one Mo adatom on the Cu(110) surface biaxially compressed by 3% by RPBE (remark: not checked against measurements; the adatom is metastable, as it's lower once it enters or rearranges the surface; the adatom is partly embedded, or the surface buckles under it) -> barrier for exchange with a surface atom 0.039 eV